Computed values

Calculations on a Zn atom (bonded to 4 O; 2.78 Å from the defect) at interstitial H (charge +1; as a hydroxyl; nearest metals In at 2.7 Å, Zn at 2.8 Å, In at 2.8 Å, In at 3.1 Å and In at 3.1 Å) in amorphous InGaZnO4 generated with a cooling rate of 270 K/ps with HSE06 on r²SCAN geometries (remark: such values missed their lab check; a learned potential made the glass; includes a lasting rearrangement of the glass) yield a ⁶⁷Zn NMR quadrupolar coupling parameter C_Q of 25.7 MHz.